According to DFT-r2SCAN, iridium-193 Mössbauer spectra of cubic Ir$_{2}$Ho [Fd$\bar{3}$m] has a ΔE$_{Q}$(Ir) of -3.43 mm/s, a V$_{zz}$(Ir) of -22.2 ×10²¹ V/m² and a quadrupole asymmetry parameter for iridium of 0.00.
At the DFT-r2SCAN level, tetragonal Zn$_{2}$Ir$_{2}$Th [P4/mmm] shows an absolute value of eQV_zz/h at the iridium nucleus of 544 MHz and a position of the highest-frequency peak in the iridium NQR spectrum of 272 MHz.
At the r2SCAN + spin-orbit coupling level, free carriers (electrons) in triclinic Cu$_{6}$La$_{4}$CaS$_{10}$ [P$\bar{1}$] shows a peak τ-scaled power factor σS²/τ at 600 K of 19 ×10¹⁰ W/(m K² s).
According to DFT-r2SCAN, the 197Au Mössbauer spectrum of Mg3Rh2AuIn3 [P-62m] has a ΔE$_{Q}$(Au) of 2.18 mm/s, a V$_{zz}$(Au) of 20.6 ×10²¹ V/m² and a quadrupole asymmetry parameter for gold of 0.00.
At the r2SCAN+U shifted to the HSE06 gap level, monoclinic VAlCa$_{2}$O$_{5}$ [Cm] shows an Abbe number of 4.8.
At the DFT-r2SCAN level, the Mössbauer signal from 189Os nuclei in LuOsH5 [Cmcm] shows an eQV_zz(Os) of 25.52 mm/s, a V$_{zz}$(Os) of 35.8 ×10²¹ V/m² and a quadrupole asymmetry parameter for osmium of 0.03.
At the r2SCAN + spin-orbit coupling level, hexagonal RuMn$_{3}$Nb$_{2}$ [P6$_{3}$/mmc] shows an orbital magnetic moment of niobium with spins along [−0.02 1 0] of -0.003 μ_B, an orbital magnetic moment of manganese with spins along [−0.02 1 0] of 0.013 μ_B, an orbital magnetic moment of ruthenium with spins along [−0.02 1 0] of 0.001 μ_B, an orbital magnetic moment of niobium with spins along [1 0.52 0] of -0.004 μ_B, an orbital magnetic moment of manganese with spins along [1 0.52 0] of 0.009 μ_B and an orbital magnetic moment of ruthenium with spins along [1 0.52 0] of 0.013 μ_B.
At the GW (G0W0@r2SCAN) level, orthorhombic ZrCuTlS$_{3}$ [Cmcm] shows a calculated energy gap of 1.62 eV.